Simulation summary

Within r2SCAN, a neutral Sc self-interstitial (Sc$_{\mathrm{i}}$) in ScNbPt$_{2}$Sn$_{2}$ [Pmn2$_{1}$, #31] (24-atom supercell) is found to have a maximum change in position of a host atom of 2.606 angstrom.
LaY3Ni4O10 [Pm] was studied in PBEsol, where its ΔE$_{f}$ equals -2.4 eV atom⁻¹.
Neutral interstitial H (H$_{\mathrm{i}}$) in YB [Cmcm, #63] (36-atom supercell) was studied in PBEsol, where its density of states within about 0.4 eV of the Fermi energy equals 0.646 states/eV per atom.
Within r2SCAN, a S-for-N substitution (S$_{\mathrm{N}}$) in alpha-Li$_{3}$N (1 out of 8) is found to have a length of lattice vector a of 3.669 angstrom, a c-axis lattice parameter of 3.985 angstrom and an average distance from the impurity site to the 8 nearest atoms of 2.294 angstrom.
CsCaAt3 [Cmcm] was studied in PET-MAD-S 1.6 (machine-learned potential), where its ΔE$_{f}$ equals -1.7 eV atom⁻¹.
Ca$_{2}$ScAg$_{4}$Ge$_{3}$ [P$\bar{4}$m2, #115] was studied in r2SCAN, where its computed VBM–CBM gap equals 0.0 eV.
the Cu$_{2}$HgSiSeTe$_{3}$(010) surface [Cm, #8] (slab thickness = 12.8 Å) was studied in r2SCAN (remark: doubtful: the cells may differ in a second way, such as a distortion that only some of them made, so their differences needn't come from the stated change), where its IP equals 5.3 eV.
A neutral S vacancy (site 1 of 6) in Cd2Zn5S6Se [R3m] (42-atom cell, from the pure elements) was studied in TM (remark: doubtful: it includes the strain energy of another functional's geometry), where its defect formation energy equals 3.8 eV.
Within r2SCAN, B5N4P [Imm2] is found to have a length of lattice vector a of 2.690 angstrom, a b-axis lattice constant of 13.60 angstrom and a c-axis lattice parameter of 3.802 angstrom.
Fe$_{4}$Zn$_{3}$ [I4/mmm, #139] was studied in HSE06 (remark: doubtful: it includes the strain energy of another functional's geometry), where its ΔE$_{f}$ equals 0.1 eV atom⁻¹.
Within HSE06, the MgScRhZn(110) surface [F$\bar{4}$3m, #216] (slab thickness = 11.3 Å) is found to have a density of states within about 0.2 eV of the Fermi energy of 0.545 states/eV per atom.
Sr$_{3}$Nb$_{2}$O$_{8}$ [R$\bar{3}$m, #166] was studied in PBEsol, where its strong-absorption onset (α = 10 μm⁻¹) equals 5.097 eV, its reflectance R at λ = 589 nm equals 12.82 %, its 589 nm refractive index equals 2.115, its 589 nm extinction coefficient equals 0.000, its 193 nm refractive index equals 2.388 and its 193 nm extinction coefficient equals 0.914.
A Cu-for-Ge substitution (Cu$_{\mathrm{Ge}}$) in GeS$_{2}$ [P4$_{2}$/nmc, #137] (1 out of 8) was studied in rev-vdW-DF2 (remark: doubtful), where its total magnetization of the cell equals 0.261 Bohr magnetons and its maximum site-projected spin moment equals 0.060 Bohr magnetons.
Within r2SCAN, Al substituting for Bi in Y2BiO2 [I4/mmm] (1 in 5) is found to have a density of states within about 0.4 eV of the Fermi energy of 0.232 states/eV per atom.
Co$_{2}$In$_{3}$AgCu$_{4}$ [Amm2, #38] was studied in r2SCAN, where its density of states within about 0.4 eV of the Fermi energy equals 0.383 states/eV per atom, its spin polarization P close to the Fermi level equals -27.50 % and its maximum site-projected spin moment equals 1.855 Bohr magnetons.
Within HSE03, the Y$_{2}$LuScO$_{6}$(010) surface [P2$_{1}$/c, #14] (slab thickness = 10.9 Å) is found to have a conduction band minimum below the vacuum level of 1.8 eV.
The neutral Nb vacancy (V$_{\mathrm{Nb}}$) (site 2 of 2) in Ti$_{4}$Nb$_{3}$N$_{7}$ [C2/m, #12] (42-atom supercell, referenced to the pure elements) was studied in PBEsol, where its defect formation energy equals 1.8 eV.
Within PBEsol, a Si-for-O substitution (Si$_{\mathrm{O}}$) (4-fold site) in PbO$_{2}$ [Pnma, #62] (1 out of 16) is found to have a substitution energy of -3.8 eV.
A Mo-for-Ti substitution (Mo$_{\mathrm{Ti}}$) in TiNi$_{2}$ZnAl$_{4}$ [I4/mmm, #139] (1 out of 4) was studied in HSE06, where its density of states within about 0.4 eV of the Fermi energy equals 0.243 states/eV per atom.
Within rVV10, a freestanding sheet of GeSeTe [Pmm2, #25] (N = 3 layers) is found to have a density of states within about 0.2 eV of the Fermi energy of 0.432 states/eV per atom.
Within MACE-MPA-0 (machine-learned potential), the LiYbPb(11$\bar{2}$0) surface [P$\bar{6}$m2, #187] (slab thickness = 7.3 Å) is found to have an E$_{surf}$ of 0.7 J/m².
Within HSE06, ScNiCu [I4mm, #107] is found to have a density of states within about 0.2 eV of the Fermi energy of 0.523 states/eV per atom and an average electron speed at the Fermi level of 4.680 10⁵ m/s.
Within r2SCAN, Zr$_{4}$Cu$_{4}$AlGa$_{3}$ [P$\bar{4}$3m, #215] is found to have an average volume per atom of 18 Å3/atom.
P substituting for Se in In2SeS [P-6m2] (25% P) was studied in rev-vdW-DF2, where its length of lattice vector a equals 3.977 angstrom, its c-axis lattice parameter equals 16.37 angstrom, its average distance from the impurity site to the 3 nearest atoms equals 2.529 angstrom and its change in average atomic volume equals -1.236 %.